rhombohedral In2B5P3As4 (R3m, rhombohedral) / PBEsol / density of states within about 0.4 eV of the Fermi level: 0.218 states/eV per atom